Crystal; Symmetry; Method; Result
Rb3LaPu2O9; P3m1; r²SCAN; "effective valence band density of states (300 K) 8.8e+20 cm^-3; splitting between the top valence band and the next same-spin band 0.01 eV; energy separation between the spin-up and spin-down valence-band maxima 0.96 eV"
AuInRh2; Fm-3m; r²SCAN; "local magnetic moment on Rh 0.35 μ_B; local magnetic moment on Au 0.04 μ_B"
AgLa2Mg3; Pmm2; r²SCAN; ρλ product along the least favorable axis 33.6 ×10⁻¹⁶ Ω m²
RbFeUS3; Cmcm; r²SCAN; DOS at the Fermi level (SOC included) 0.37 per eV per atom
Sn2ZnZr6; P-62m; r²SCAN; "elastic shear modulus 59.1 GPa; Young's modulus 150 GPa; Poisson ratio (ν) 0.27; crystal density 7.07 g cm⁻³; bulk modulus −V(∂P/∂V) 110 GPa; universal anisotropy index A^U 0.36"
BaCuGe2Zn; I-4m2; r²SCAN; "C_abs/V of a small sphere in water (400–700 nm) 13 μm²/μm³; C_abs/V of a small sphere in water (700–1350 nm) 8.3 μm²/μm³"
layered perovskite F4NiRb2; -; r2SCAN+U; "elastic constant C11 96.9 GPa; elastic constant C12 30.4 GPa; elastic constant C13 25.3 GPa; elastic constant C33 81.0 GPa; elastic constant C44 12.5 GPa; elastic constant C66 32.4 GPa"
Nb2NiS4; Pnnm; r²SCAN; net magnetization 0.0 Bohr magnetons per atom
Na2AgSbCl8; P2/m; r2SCAN+SOC; "SOC-induced valence-band spin splitting 0.00 meV; valence-band spin-splitting coefficient α 0.00 eV Å; CB spin splitting 0.00 meV; spin-splitting strength α in the conduction band 0.00 eV Å"
Mg2MnPd9; P4/mmm; r²SCAN; B0 148 GPa
CoO6WZn2; R3; r2SCAN+U; "ΔE_hull 57 meV per atom; crystal density 7.26 g cm⁻³"
AgIrTe4; P2/m; r2SCAN+rVV10; mean atomic volume 26 Å³/atom
CoCr2Ti3(PO4)6; P1; r2SCAN+U; electron effective mass m* 27.00 mₑ
Br5Tl2V; Cmcm; r2SCAN+U+rVV10; "hole effective mass along [010] 1.5 mₑ; hole effective mass along [001] 3.0 mₑ; effective mass of holes in the a direction 3.1 mₑ"
F6LiPdZn; P42nm; r²SCAN; net magnetization 0.1 Bohr magnetons per atom
B2Co2Mg; I4/mmm; r²SCAN; "elastic shear modulus 117 GPa; Young's modulus 292 GPa; Poisson ratio (ν) 0.25; crystal density 5.65 g cm⁻³; bulk modulus −V(∂P/∂V) 193 GPa; universal anisotropy index A^U 0.38"
Na2Pb(CO3)2; R-3; r2SCAN shifted to the HSE06 gap+SOC; "direct absorption onset at α = 1 μm⁻¹ 4.59 eV; theoretical absorption onset relative to the band gap 0.18 eV; direct absorption onset at α = 10 μm⁻¹ 4.65 eV; optical absorption coefficient for vertical transitions at a wavelength of 589 nm 0.00 per μm; ideal solar cell efficiency for a 0.5 μm thick absorber with direct absorption only 0.0 %"
C12H4O2S5; P-1; r2SCAN+rVV10; "closest C–H contact distance 1.08 Å; nearest-neighbour C–C distance 1.37 Å; closest O–S contact distance 1.45 Å; closest C–S contact distance 1.70 Å"
Ba2Pt; Fm-3m; r²SCAN; "ε2^inter(0.5 eV) 5.8; ε2^inter(0.75 eV) 30; ε2^inter(1 eV) 40; ε2^inter(1.25 eV) 24; ε2^inter(1.5 eV) 8.8; ε2^inter(2 eV) 3.2"
MoNbS8W2; Pmm2; r2SCAN+rVV10; "closest W–S contact distance 2.40 Å; closest Mo–S contact distance 2.41 Å; closest Nb–S contact distance 2.44 Å"
Ca4Au3Zn; Pmm2; r²SCAN; B0 47 GPa
C17H17NO2S; P-1; r2SCAN+rVV10; heat of formation -0.1 eV atom⁻¹
Cl6LiNp; C2/m; r2SCAN+rVV10; mean atomic volume 26 Å³/atom
BrHIRb3; C2/m; r2SCAN+rVV10; "electron mass parallel to the b-axis 0.43 mₑ; effective mass of electrons along the crystallographic c axis 0.47 mₑ; electron effective mass perpendicular to the bc plane 16 mₑ"
Cl6SnU; P-31c; r2SCAN+U; "ΔE_hull 27 meV per atom; crystal density 3.84 g cm⁻³"
InO8V2Y; I-4m2; r²SCAN; "Bader partial charge averaged over Y sites 2.30 e; Bader partial charge averaged over In sites 2.11 e; Bader partial charge averaged over V sites 2.27 e; Bader partial charge averaged over O sites -1.12 e"
Mo2O8TlY; P-3m1; HSE06; theoretical band gap Eg 5.1 eV
MgPtAu2O4; P2/m; r²SCAN; "electron mass parallel to the b-axis 0.52 mₑ; electron effective mass at 12° from [10−1] 0.71 mₑ; effective mass of electrons at an angle of 21° to the normal of the (100) plane 1.6 mₑ"
Hf4O24P6Sr; R-3; r²SCAN; mean atomic volume 15 Å³/atom
Mg2PdRh; P4/mmm; r²SCAN; ρλ product along the least favorable axis 15.9 ×10⁻¹⁶ Ω m²
Mo6Nb3TaW2; Immm; r²SCAN; "ε2^inter(0.5 eV) 55; ε2^inter(0.75 eV) 42; ε2^inter(1 eV) 36; ε2^inter(1.25 eV) 36; ε2^inter(1.5 eV) 32; ε2^inter(2 eV) 27"
O4Sr2V; Pna21; r2SCAN+U shifted to the HSE06 gap; "theoretical absorption onset relative to the band gap 0.20 eV; direct absorption onset at α = 10 μm⁻¹ 5.62 eV; optical absorption coefficient for vertical transitions at a wavelength of 589 nm 0.00 per μm; ideal solar cell efficiency for a 0.5 μm thick absorber with direct absorption only 4.7 %"